| Crystal | Theory | Remark | Result |
|---|---|---|---|
| gaseous [Mo(OMe)4]2 | PBE0-D3(BJ) | a ground state's spin is unsure | energy of the quintet relative to the singlet 3.0 kJ/mol |
| gaseous Cr(CO)4 | r²SCAN-D4//PBE0-D3(BJ) | - | energy of the quintet relative to the singlet 66.2 kJ/mol |
| gaseous RuCl4 | r²SCAN-D4//ωB97X-D3(BJ) | a ground state's spin is unsure | energy of the quintet relative to the singlet -11.8 kJ/mol; energy of the triplet relative to the singlet 18.0 kJ/mol |
| gaseous [NiCl2]2 | PBE0-D3(BJ) | a ground state's spin is unsure | energy of the quintet relative to the singlet 1.8 kJ/mol |
| gaseous RuBr4 | ωB97M-V//PBE0-D3(BJ) | - | energy of the quintet relative to the singlet 31.4 kJ/mol; energy of the triplet relative to the singlet 31.1 kJ/mol |
| gaseous RuI4 | r²SCAN-D4//PBE0-D3(BJ) | - | energy of the quintet relative to the singlet 15.3 kJ/mol; energy of the triplet relative to the singlet 24.9 kJ/mol |